First-principles data

MgZnCd2O4 (Pmmm); PBEsol; calculated density: 6.774 g cm⁻³; average nearest-neighbor distance ⟨d_NN⟩: 2.257 Å; a: 3.208 Å; lattice parameter b: 4.523 Å; unit cell dimension c: 6.395 Å; mean nearest-neighbour (NN) distance of cadmium for a coordination number of 6: 2.264 Å
TaAs (Cmcm); r2SCAN; calculated density: 12.51 g cm⁻³; average nearest-neighbor distance ⟨d_NN⟩: 2.607 Å; a: 3.478 Å; lattice parameter b: 9.304 Å; unit cell dimension c: 12.60 Å; mean nearest-neighbour (NN) distance of tantalum for a coordination number of 5: 2.667 Å
KNaLi4Ag2I8 (Cm); PBEsol; calculated density: 3.795 g cm⁻³; average nearest-neighbor distance ⟨d_NN⟩: 2.802 Å; a: 12.68 Å; lattice parameter b: 9.551 Å; unit cell dimension c: 9.543 Å; β angle of the conventional unit cell: 90.40 °
ScNaNbVO₇ (P1); HSE06; calculated density: 3.502 g cm⁻³; average nearest-neighbor distance ⟨d_NN⟩: 1.827 Å; a: 5.142 Å; lattice parameter b: 5.631 Å; unit cell dimension c: 5.638 Å; mean nearest-neighbour (NN) distance of vanadium for a coordination number of 4: 1.707 Å
Ga8As3PSb4 (R-3m); r2SCAN; calculated density: 6.439 g cm⁻³; average nearest-neighbor distance ⟨d_NN⟩: 2.678 Å; a: 7.600 Å; unit cell dimension c: 20.11 Å; mean nearest-neighbour (NN) distance of phosphorus for a coordination number of 6: 2.576 Å; mean nearest-neighbour (NN) distance of arsenic for a coordination number of 6: 2.639 Å
ordered Y₃Ta₀.₅Nb₀.₅O₇ (C2); r2SCAN; calculated density: 5.847 g cm⁻³; average nearest-neighbor distance ⟨d_NN⟩: 2.093 Å; a: 10.49 Å; lattice parameter b: 7.509 Å; unit cell dimension c: 7.434 Å; β angle of the conventional unit cell: 90.02 °
La₅NO₂Se₄ (C2/m); r2SCAN; calculated density: 6.121 g cm⁻³; average nearest-neighbor distance ⟨d_NN⟩: 2.618 Å; a: 16.24 Å; lattice parameter b: 4.163 Å; unit cell dimension c: 17.31 Å; β angle of the conventional unit cell: 101.6 °
ordered Ba₀.₃₇₅Sr₀.₆₂₅S (Amm2); HSE06; calculated density: 3.905 g cm⁻³; average nearest-neighbor distance ⟨d_NN⟩: 3.068 Å; a: 7.502 Å; lattice parameter b: 8.508 Å; unit cell dimension c: 14.74 Å; mean nearest-neighbour (NN) distance of barium for a coordination number of 6: 3.108 Å
ordered W₃Se₁.₅S₀.₅ (Amm2); r2SCAN+rVV10; calculated density: 12.97 g cm⁻³; average nearest-neighbor distance ⟨d_NN⟩: 2.586 Å; a: 4.269 Å; lattice parameter b: 4.270 Å; unit cell dimension c: 19.27 Å; mean nearest-neighbour (NN) distance of sulfur for a coordination number of 4: 2.427 Å
Bi₃AsSe₃O₄ (Amm2); r2SCAN; calculated density: 7.793 g cm⁻³; average nearest-neighbor distance ⟨d_NN⟩: 2.288 Å; a: 8.158 Å; lattice parameter b: 3.853 Å; unit cell dimension c: 13.60 Å; mean nearest-neighbour (NN) distance of bismuth for a coordination number of 4: 2.436 Å
CaCd₂SbBr₃ (P4/mmm); r2SCAN; calculated density: 4.892 g cm⁻³; average nearest-neighbor distance ⟨d_NN⟩: 2.892 Å; a: 5.784 Å; unit cell dimension c: 6.355 Å; mean nearest-neighbour (NN) distance of calcium for a coordination number of 6: 2.987 Å; mean nearest-neighbour (NN) distance of cadmium for a coordination number of 6: 2.987 Å
Mn₆Fe₃CoGe₆ (P312); PBEsol; calculated density: 8.163 g cm⁻³; average nearest-neighbor distance ⟨d_NN⟩: 2.406 Å; a: 6.973 Å; unit cell dimension c: 4.792 Å; mean nearest-neighbour (NN) distance of iron for a coordination number of 8: 2.440 Å; mean nearest-neighbour (NN) distance of cobalt for a coordination number of 8: 2.431 Å
ordered Hf₂.₅Zr₀.₅Ir₂Cu (C2/m); r2SCAN; calculated density: 15.14 g cm⁻³; average nearest-neighbor distance ⟨d_NN⟩: 2.801 Å; a: 9.140 Å; lattice parameter b: 6.568 Å; unit cell dimension c: 7.236 Å; β angle of the conventional unit cell: 108.4 °
TaNb₂Ge₂ (P4/mbm); r2SCAN; calculated density: 10.24 g cm⁻³; average nearest-neighbor distance ⟨d_NN⟩: 2.607 Å; a: 6.834 Å; unit cell dimension c: 3.555 Å; mean nearest-neighbour (NN) distance of tantalum for a coordination number of 4: 2.668 Å
Ga₄N₃P (Pm); r2SCAN; calculated density: 5.456 g cm⁻³; average nearest-neighbor distance ⟨d_NN⟩: 2.004 Å; a: 5.488 Å; lattice parameter b: 3.345 Å; unit cell dimension c: 5.835 Å; β angle of the conventional unit cell: 90.34 °
Nb₁₂Ga₆B₅C (P3̄1m); r2SCAN; calculated density: 7.377 g cm⁻³; average nearest-neighbor distance ⟨d_NN⟩: 2.368 Å; a: 5.522 Å; unit cell dimension c: 13.63 Å; mean nearest-neighbour (NN) distance of carbon for a coordination number of 6: 2.193 Å; mean nearest-neighbour (NN) distance of boron for a coordination number of 6: 2.233 Å
MgSc₅Cu₄Ni₂ (Cm); r2SCAN; calculated density: 5.284 g cm⁻³; average nearest-neighbor distance ⟨d_NN⟩: 2.709 Å; a: 14.90 Å; lattice parameter b: 4.517 Å; unit cell dimension c: 6.396 Å; β angle of the conventional unit cell: 115.0 °
Sr3CaAu2O4Cl2 (Pm); HSE06; calculated density: 5.360 g cm⁻³; average nearest-neighbor distance ⟨d_NN⟩: 2.302 Å; a: 6.874 Å; lattice parameter b: 3.964 Å; unit cell dimension c: 9.727 Å; β angle of the conventional unit cell: 103.6 °
TaTi3Ru4Ni4Pt4 (Immm); r2SCAN; calculated density: 13.25 g cm⁻³; average nearest-neighbor distance ⟨d_NN⟩: 2.619 Å; a: 7.286 Å; lattice parameter b: 7.563 Å; unit cell dimension c: 7.934 Å; mean nearest-neighbour (NN) distance of tantalum for a coordination number of 12: 2.694 Å
Rb₂ScAlF₄Cl₄ (I4/mmm); r2SCAN; calculated density: 3.023 g cm⁻³; average nearest-neighbor distance ⟨d_NN⟩: 2.272 Å; a: 5.475 Å; unit cell dimension c: 16.88 Å; mean nearest-neighbour (NN) distance of scandium for a coordination number of 4: 2.050 Å; mean nearest-neighbour (NN) distance of aluminum for a coordination number of 4: 1.821 Å
ordered Si₀.₅Ge₀.₅S₂ (P2₁); r2SCAN+D3(BJ); calculated density: 2.688 g cm⁻³; average nearest-neighbor distance ⟨d_NN⟩: 2.146 Å; a: 5.908 Å; lattice parameter b: 7.970 Å; unit cell dimension c: 6.163 Å; β angle of the conventional unit cell: 102.9 °
MoCrP₄ (Cm); r2SCAN; calculated density: 5.520 g cm⁻³; average nearest-neighbor distance ⟨d_NN⟩: 2.349 Å; a: 8.320 Å; lattice parameter b: 3.097 Å; unit cell dimension c: 7.288 Å; β angle of the conventional unit cell: 119.4 °
Sr₂GeO₄ (P2₁/c); HSE06; calculated density: 4.928 g cm⁻³; average nearest-neighbor distance ⟨d_NN⟩: 1.953 Å; a: 5.866 Å; lattice parameter b: 7.231 Å; unit cell dimension c: 11.11 Å; β angle of the conventional unit cell: 116.9 °
Sc₃SnS₂ (C2/m); r2SCAN; calculated density: 4.434 g cm⁻³; average nearest-neighbor distance ⟨d_NN⟩: 2.645 Å; mean nearest-neighbour (NN) distance of tin for a coordination number of 6: 3.011 Å
ZrTi₂N₃ (C2/m); r2SCAN; calculated density: 6.049 g cm⁻³; average nearest-neighbor distance ⟨d_NN⟩: 2.110 Å; a: 9.758 Å; lattice parameter b: 4.386 Å; unit cell dimension c: 6.186 Å; β angle of the conventional unit cell: 108.3 °
Bi₃Sb₅P₆Se₂ (Cm); PBEsol; calculated density: 6.764 g cm⁻³; average nearest-neighbor distance ⟨d_NN⟩: 2.695 Å; a: 14.34 Å; lattice parameter b: 7.683 Å; unit cell dimension c: 8.813 Å; β angle of the conventional unit cell: 127.0 °
Sr₄Hf₃TiO₁₁ (Pm); r2SCAN; calculated density: 6.896 g cm⁻³; average nearest-neighbor distance ⟨d_NN⟩: 2.130 Å; a: 5.741 Å; lattice parameter b: 5.728 Å; unit cell dimension c: 8.127 Å; β angle of the conventional unit cell: 90.57 °
Pd₄Pt₂CoAl₂ (Cm); r2SCAN; calculated density: 12.01 g cm⁻³; average nearest-neighbor distance ⟨d_NN⟩: 2.557 Å; mean nearest-neighbour (NN) distance of palladium for a coordination number of 12: 2.768 Å; mean nearest-neighbour (NN) distance of platinum for a coordination number of 12: 2.767 Å
BaMg₆Ag₃Au (P6̄m2); r2SCAN; calculated density: 5.417 g cm⁻³; average nearest-neighbor distance ⟨d_NN⟩: 2.877 Å; a: 7.956 Å; unit cell dimension c: 4.494 Å; mean nearest-neighbour (NN) distance of silver for a coordination number of 8: 2.901 Å; mean nearest-neighbour (NN) distance of gold for a coordination number of 8: 2.799 Å
ordered Cs₀.₅Rb₀.₅Ag₃Te₁.₅S₀.₅ (Cm); HSE06; calculated density: 4.673 g cm⁻³; average nearest-neighbor distance ⟨d_NN⟩: 2.752 Å; a: 17.63 Å; lattice parameter b: 6.089 Å; unit cell dimension c: 10.59 Å; β angle of the conventional unit cell: 126.8 °
ordered BaCu₂Te₁.₂₅Se₀.₇₅ (Pm); PBEsol; calculated density: 6.893 g cm⁻³; average nearest-neighbor distance ⟨d_NN⟩: 2.660 Å; a: 9.790 Å; lattice parameter b: 4.311 Å; unit cell dimension c: 11.03 Å; β angle of the conventional unit cell: 90.03 °
Mg₂Zn₄GeO₈ (I4/mmm); PBEsol; calculated density: 5.568 g cm⁻³; average nearest-neighbor distance ⟨d_NN⟩: 2.024 Å; a: 5.999 Å; unit cell dimension c: 8.466 Å; mean nearest-neighbour (NN) distance of magnesium for a coordination number of 6: 2.126 Å; mean nearest-neighbour (NN) distance of zinc for a coordination number of 6: 2.126 Å